Si3C in P-4m2, +1.6% biaxial strain in the (001) plane, other dimensions held by HSE => density of states within about 0.2 eV of the Fermi level 0.046 states/eV per atom
tetragonal GeLa2Ru2Si in P4mm, no. 99 by PET-MAD-S 1.6 (machine-learned potential) => elastic constant C44 23.43 GPa, Poisson's ratio (Hill average) 0.245, longitudinal speed of sound in a polycrystal 3.777 km/s, transverse speed of sound in a polycrystal 2.195 km/s, elastic Debye temperature 259.5 K